Calculated properties

HfSiO4 (I41/amd), F on O's site next to N on O's site, in its lowest form at each charge | r2SCAN meta-GGA (remark: the pair may not be bound; not checked against measurements) | lowest principal value of the elastic dipole (positive if it expands the crystal) (charge +2, Fermi level at the valence band top): -1.1 eV | middle principal value of the elastic dipole (positive if it expands the crystal) (charge +2, Fermi level at the valence band top): 5.9 eV | highest principal value of the elastic dipole (positive if it expands the crystal) (charge +2, Fermi level at the valence band top): 12.3 eV
CCHCH(O)CHCH ring adsorbed on Rh(100) | rev-vdW-DF2 | shortest bond from adsorbate O to surface Rh: 2.10 Å | shortest bond from adsorbate C to surface Rh: 2.05 Å | O-C bond length within the adsorbate: 1.46 Å | longest C-C bond length within the adsorbate: 1.54 Å
reaction in which the F⁻ anion, accompanied by the NH₄⁺ cation, splits the Si–C bond of Si(OH)₂F–CH₃ (a cluster model of a low-dielectric-constant organosilicate) in water, 3 further explicit waters, etchant at 1 mol/L, its parts already together, associative path | ωB97M-V/SMD//B3LYP-D4 (remark: this method missed its lab check) | gas-phase electronic part of the Gibbs energy barrier at 25 °C: 113.7 kJ/mol | continuum solvation part of the Gibbs energy barrier at 25 °C: -2.5 kJ/mol | zero-point part of the Gibbs energy barrier at 25 °C: 1.6 kJ/mol | thermal enthalpy part of the Gibbs energy barrier at 25 °C: -2.8 kJ/mol | entropic (-TΔS) part of the Gibbs energy barrier at 25 °C: 59.1 kJ/mol
2H-tungsten diselenide (P6₃/mmc, No. 194), O(Se)-P(Se) pair, 2H polytype, at the measured lattice, charge -1, C3v symmetry, local vibrational mode: the highest of 5 | DFT (PBEsol) | harmonic wavenumber: 534 cm-1
Sn on W's site in amorphous W39Si23N38, mean over sites | PBEsol on r²SCAN geometries (remark: not checked against measurements; a learned potential made the glass; only 2 sites gave a value; sites were chosen for an easy hop of the host's atom) | binding energy to a neighbouring W vacancy (positive if they attract): 0.50 eV
adsorbate-free Ru(0001), one impact of a neutral 25 eV F atom, incident along the normal, on a line that passes 0.77 Å from Ru at the top and 1.30 Å from Ru 2.0 Å below the top, slab at 0 K, at the moment of the greatest force on the projectile | r²SCAN+rVV10 on r²SCAN geometries (remark: not checked against measurements; one trajectory, not a mean) | potential energy (relative to the slab at rest and the projectile far away): 13.78 eV
SiO2 on Si(111), Si atom (bonded to 4 Si at 2.33 to 2.37 Å; 3.3 Å from the defect's centre; 7.0 Å into the Si from the interface) at interstitial H (charge +1; 9.0 Å into the Si from the interface) in a stack | PBEsol ΔSCF on HSE06 geometries (remark: atoms' shifts narrowly missed their lab check; one small model of the interface; the frozen core made Si's shifts 12% too large in test molecules) | core-level Si 2p binding-energy shift (relative to the same atom without the defect): 0.41 eV | initial-state part of the Si 2p shift (relative to the same atom without the defect): 0.41 eV | final-state (screening) part of the Si 2p shift (relative to the same atom without the defect): 0.00 eV
non-crystalline InGaZnO₄, Zn atom (neighbours O at 1.90, 1.94 and 2.14 Å; H at 1.62 Å; nearest metal Ga at 3.05 Å; 1.62 Å from the defect) at interstitial H (charge -1; as H on metal; nearest metals Zn at 1.6 Å, In at 1.9 Å, Zn at 2.5 Å, Ga at 3.5 Å and Ga at 3.5 Å) | r2SCAN meta-GGA (remark: such values missed their lab check; a learned potential made the glass; usually not the lowest form at this charge) | quadrupole coupling C_Q of ⁶⁷Zn: 28.5 MHz | field-gradient asymmetry η: 0.61
stibnite antimony sulfide (Pnma, No. 62), Na(Sb) center, on the 4c site with 6 S neighbours at a mean 2.84 Å | r²SCAN+rVV10 | Bader charge of the Na atom (defect charge +2): 0.85 e | Bader charge of the Na atom (defect charge 0): 0.87 e | Bader charge of the Na atom (defect charge -2): 0.86 e
a-GaZnO (Ga:Zn = 1:1), Ga atom (bonded to 4 O at 1.82 to 1.88 Å) (the 3rd highest in coupling of 3 such), defect-free, quenched sample 4 | r²SCAN with semicore states (remark: such values missed their lab check; a learned potential made the glass; the sign means little, as η is near 1) | quadrupole coupling C_Q of ⁷¹Ga: 10.8 MHz
amorphous In-Ga-Zn oxide (In:Ga:Zn = 2:1:3), H atom (of a hydroxyl; nearest O at 0.967 and 2.56 Å; its O has Zn at 2.05 Å (which has 4 O), Zn at 2.13 Å (4 O), In at 2.29 Å (6 O)) at interstitial H (charge -1; as a hydroxyl; nearest metals Zn at 2.5 Å, Zn at 2.6 Å, In at 2.8 Å, Ga at 3.0 Å and In at 3.2 Å) | r2SCAN meta-GGA (remark: such values missed their lab check, which had only other elements; a learned potential made the glass; it may ionize in a larger cell; metals trap two of the electrons, and in HSE06 such forms are almost never as stable as charge +1; includes a lasting rearrangement of the glass) | quadrupole coupling C_Q of ²H: 0.302 MHz | field-gradient asymmetry η: 0.03
3C-SiC (F-43m) with In on 6.25% of the C sites (3.0×10²¹ cm⁻³), periodic array of neutral dopants, at the undoped r2SCAN lattice, no spin-orbit coupling | TASK on r²SCAN geometries (remark: not checked against measurements) | magnetic moment per dopant: 0.54 μB | magnetic moment on In: 0.15 μB | magnetic moment on In's neighbors: 0.09 μB
PtF₆ + (CH₃)₂NNH₂ → Pt(CH₃N(CH₃)NH)F₅ + HF (protonolysis, gas phase) | r²SCAN-D4//ωB97X-D3(BJ) (remark: the same calculation in ωB97M-V missed its lab check on transition metals' reaction enthalpies; strong spin-orbit coupling is left out) | reaction enthalpy at 298 K: -357.1 kJ/mol
cubic zinc-blende GaN with 4.17% of the cations substituted by Be and 4.17% by Si, stress-free, one quasi-random Ga44Be2Si2N48 cell | DFT-LDA (remark: not checked against measurements) | energy relative to the wurtzite phase: 14.5 meV per formula unit
vacant O site near the boundary between non-crystalline La₂O₃ and non-crystalline HfO₂, 5.2 Å into the amorphous HfO2 from interface 2, at a site bonded to 3 Hf | HSE06 hybrid DFT (remark: one site in one model; a metastable level; includes a wider rearrangement of the stack; not converged with the cell's size; this method missed its lab check) | transition level above valence band of amorphous La2O3 (+1/0): 3.44 eV | transition level below conduction band of amorphous La2O3 (+1/0): 1.29 eV | transition level above valence band of amorphous HfO2 (+1/0): 4.18 eV | transition level below conduction band of amorphous HfO2 (+1/0): 1.37 eV
monoclinic hafnia (P2₁/c, No. 14), C(O)-Sc(Hf) pair, charge +2, spin 1/2, on the O site with 3 Hf at a mean 2.08 Å, about C1 symmetry, nucleus: Sc with 6 O at 2.04 to 2.24 Å and 1 C at 2.65 Å, part of the defect, 2.65 Å from the atom with the most spin | DD-PBE0 on HSE06 geometries (remark: not checked against measurements; the sign means little, as η is near 1) | quadrupole coupling eQVzz/h of ⁴⁵Sc: -20.3 MHz
alpha-Al2O3 (R-3c), F on O's site next to Zn on Al's site, in its lowest form at each charge | HSE06 hybrid DFT (remark: the supercell may bias an open shell's anisotropy; it may have changed its form; not checked against measurements) | transition level above the valence band top at -2% biaxial strain in the (001) plane (+1/0): 0.531 eV
substitutional Cl on Si sites at the (101) twin boundary in C54 TiSi₂, 1.24 solute atoms per nm², with a the shortest axis and c the longest | PBEsol + Landauer transport (remark: the same calculation in r2SCAN missed its lab check on pure metals' clean boundaries; the solute hardly binds there; the solute's site lies off the boundary plane; may not be converged) | specific resistance added to the clean boundary's: 0.156 fΩ m² | specific resistance: 1.13 fΩ m² | mean electron reflection probability: 42.0 % | Landauer conductance per area: 0.3730 ×10¹⁵ S/m²
wurtzite GaN (P63mc), Ca on Ga's site next to In on Ga's site, charge 0, spin 1/2, about C1 symmetry, nucleus: N with 3 Ga at 1.95 to 1.98 Å and 1 Ca at 2.26 Å, with the most spin | r²SCAN on HSE06 geometries (remark: in a test radical the isotropic part was over 25% off the all-electron value) | isotropic ¹⁴N hyperfine coupling a: 42.7 MHz | axial ¹⁴N hyperfine coupling b (A∥ = a + 2b): 30.2 MHz
atomic O on the W(110) surface, the most weakly bound atom of an adsorbed layer of 10.5 O atoms/nm² (6 per cell), with the others left on the surface, most stable site | rev-vdW-DF2 | vibrational frequency of O in the fixed host (lowest of three modes): 369 cm⁻¹ | vibrational frequency of O in the fixed host (middle of three modes): 422 cm⁻¹ | vibrational frequency of O in the fixed host (highest of three modes): 556 cm⁻¹
α-quartz SiO₂(0001) with 9.7 × 10¹⁴ F atoms/cm², etch step (*O)SiF3 + H2O(g) → *OH + SiF3(OH)(g) (H2O breaking the last Si-O back bond; once the site has reacted with 1 HF), 1.44 nm² cell | r²SCAN+rVV10 (remark: charges from the smooth valence density) | Bader charge of the reacting Si atom at the transition state: 3.29 e | Bader charge of the reacting H atom at the transition state: 0.68 e
gas-phase dissociation SbMe2Ph → SbMePh + CH3 | ωB97M-V//ωB97X-D3(BJ) (remark: not checked against measurements) | bond dissociation energy at 0 K: 2.47 eV
reconstructed β-Si₃N₄(0001) surface, free of adsorbates, recoil ejection of Si from the surface, kick along the outward normal to the Si atom, which has 3 Si-N bonds to the surface and lies 0.66 Å below the highest atom, 1.50 nm² cell at 0 K | r2SCAN meta-GGA (remark: not checked against measurements) | frozen-atom removal energy (to take neutral Si far away with every atom frozen): 13.12 eV
V_N with H added near the fully strained Al₀.₂₅Ga₀.₇₅N/GaN(0001) interface, 1.0 Å into the Al0.25Ga0.75N from interface 1, the Ga face, (0001), of GaN against Al0.25Ga0.75N | HISS (remark: one site in one model; not checked against measurements) | binding energy (positive if bound) relative to a free H atom (charge +1 before and after): 1.26 eV | binding energy (positive if bound) relative to a free H atom (charge 0 before and after): 2.31 eV | binding energy (positive if bound) relative to a free H atom (Fermi level at the CBM of GaN): 1.96 eV